Calculated properties

crystal, space group, case, method, remark, result
HfNb5, Cmmm, -, PET-OMat-S (machine-learned potential), -, shear modulus (Hill average) 16.23 GPa; Young's modulus (Hill average) 46.95 GPa; Poisson's ratio (Hill average) 0.447; longitudinal speed of sound in a polycrystal 4.224 km/s; transverse speed of sound in a polycrystal 1.313 km/s; elastic Debye temperature 167.1 K
TaRuNiCu, Pmmm, "-2.4% biaxial strain in the (001) plane, other dimensions held", PET-OMat-S (machine-learned potential), without LO-TO splitting, highest zone-center phonon frequency 274 cm⁻¹
Ag2InBSe4, I-4, -, HSE06 hybrid DFT, -, formation energy -0.35 eV per atom
CsGaAsH, P3m1, -, PBE0-1/3, -, volume 24.5 Å³ per atom
ZnTlAlS4, I-4, -, r2SCAN meta-GGA, -, density 4.413 g/cm³; mean distance to the nearest neighbour 2.320 Å; lattice constant a 5.325 Å; lattice constant c 11.28 Å; mean distance from the Tl site to its 4 nearest neighbours 2.546 Å
Rh2ZnAl, Fm-3m, +2% uniaxial strain along [001], DFT (PBEsol), -, lowest optical phonon at the zone centre (negative if imaginary) 185.6 cm⁻¹
ordered PdTe0.75Se1.25, P3m1, -, mBEEF, -, volume 21.5 Å³ per atom
TiRh2, Cmmm, +0.5% biaxial strain in the (001) plane, DFT (PBEsol), -, lowest optical phonon at the zone centre (negative if imaginary) 107.3 cm⁻¹
Sr2ZnO2Br2, C2/m, +0.5% biaxial strain in the (100) plane, HSE06 hybrid DFT, -, theoretical smallest direct gap 5.141 eV
SrPb2Te3, P-3m1, -, DFT (PBEsol), -, formation energy -0.81 eV per atom
Mg4SnGeO8, F-43m, -, rigid-ion Morse (force field), -, longitudinal speed of sound in a polycrystal 7.244 km/s; transverse speed of sound in a polycrystal 3.722 km/s; elastic Debye temperature 557.5 K
Ta3Rh5, Cmmm, -, optB88-vdW, doubtful: it includes the strain energy of another functional's geometry, formation energy -0.51 eV per atom
AgAuS2, C2/m, +1% uniaxial strain along [100], HSE06+D3(BJ), -, lowest optical phonon at the zone centre (negative if imaginary) 37.67 cm⁻¹
Sr2CaBN3, P4/mmm, -, SevenNet-l3i5 (machine-learned potential), -, volume 16.8 Å³ per atom
CaLa2Li3, P4/mmm, -, BEEF-vdW, -, theoretical band gap 0.00 eV
BaSrPdAg, Amm2, "+2% biaxial strain in the (001) plane, other dimensions held", PET-OMat-S (machine-learned potential), -, lowest optical phonon at the zone centre (negative if imaginary) 56.97 cm⁻¹
Ta4Mo3, P6/mmm, -, SevenNet-l3i5 (machine-learned potential), -, shear modulus (Hill average) 43.40 GPa; Young's modulus (Hill average) 122.5 GPa; elastic constant C11 309.4 GPa; elastic constant C12 226.9 GPa; elastic constant C13 179.9 GPa; elastic constant C33 289.9 GPa
Sr2ZrPbO6, Pm, -, DFT (PBEsol), -, volume 18.8 Å³ per atom
Cs2BaSrBi2, P-4m2, -, optB88-vdW, -, highest zone-centre vibration of the computed cell 122.2 cm⁻¹; energy of mixing from CsSrBi and CsBaBi in the P4/nmm structure 6.721 meV/atom
VPd2, Immm, -1.6% uniaxial strain along [001], PET-MAD-S 1.6 (machine-learned potential), -, "energy relative to the unstrained cell 1.947 meV/atom; uniaxial stress, positive in tension -2.925 GPa"
ScTlGeBr6, P312, on the lattice of ScTlGeCl6, HSE06+BSE, -, binding energy of the lowest direct exciton 0.582 eV; energy of the lowest bright exciton 2.659 eV; refractive index at 589 nm with excitons 2.635
Ti2CAs, P63/mmc, -, SevenNet-l3i5 (machine-learned potential), doubtful: it relaxed to a cell whose proportions differ from the given one's by over 8%; without LO-TO splitting, highest zone-center phonon frequency 566 cm⁻¹
Ba2SrWO6, Fm-3m, on the lattice of Ba2SrSeO6, r2SCAN meta-GGA, without LO-TO splitting, highest zone-center phonon frequency 926 cm⁻¹
Ge2As2Te5, P-3m1, -2.25% uniaxial strain along [11-20], r2SCAN+rVV10, -, volume 27.2 Å³ per atom